third transition state in the aqueous oxidation of the Si-Ge bond of Si(OH)3-Ge(GeH3)3 (a cluster model of SiGe) by peracetic acid, 3 further explicit waters, etchant at 1 mol/L, multistep oxidation; at this point: Ge-O forms, Si-Ge breaks, O-O breaks and H transfer by B3LYP-D4/C-PCM => Si–Ge(leaving group) distance 2.478 Å, magnitude of the imaginary wavenumber 427 cm-1
the second transition state in the aqueous oxidation of the Si-Ge bond of Si(GeH3)(OH)2-GeH3 (a cluster model of SiGe) by H2O2, 1 further explicit water, etchant at 1 mol/L, multistep oxidation; at this point: Ge-O forms, Si-Ge breaks, O-O breaks and H transfer by B3LYP-D4/C-PCM => Si–Ge(leaving group) distance 2.520 Å, magnitude of the imaginary wavenumber 417 cm-1